Computed values

rSCAN predicts that KRbCl4F2 in P4/mmm, No. 123 (remark: doubtful: it includes the strain energy of another functional's geometry) has a mixing enthalpy with respect to P4/mmm RbCl2F and P4/mmm KCl2F of 4.525 meV atom⁻¹.